When the neutral Ag vacancy (V_{Ag}) (site 1 of 4) in ordered Ag2Se0.5Te0.5 (space group Pc) (24-atom host supercell) is calculated with DFT-PBEsol, the average outward displacement of the defect's nearest neighbors is -0.092 Å and the maximum host-atom displacement is 0.343 Å.
We ran DFT-PBEsol on Li4Ti2SiGeO10 (space group P-4m2) and found that its density is 3.406 g cm⁻³, its average nearest-neighbor distance is 1.776 Å, its cell length a is 6.517 Å, its lattice parameter c is 4.410 Å, its mean interatomic distance between germanium and its 4 nearest neighbouring atoms is 1.752 Å and its mean interatomic distance between silicon and its 4 nearest neighbouring atoms is 1.643 Å.
Measurements on NbN (phase not stated) find a work function of 3.92 eV. When the WC-type NbN(11-20) surface (8.8-Å-thick slab) is calculated with DFT-PBEsol, the work function is 4.16 eV.
When the PtCuSn2(11-20) surface (space group P-3m1) (6.2-Å-thick slab) is calculated with DFT-PBEsol, the average nearest-neighbor distance is 2.623 Å, the slab thickness d between the centres of the outermost atoms is 4.002 Å and the separation of the closest pair of atoms is 2.614 Å.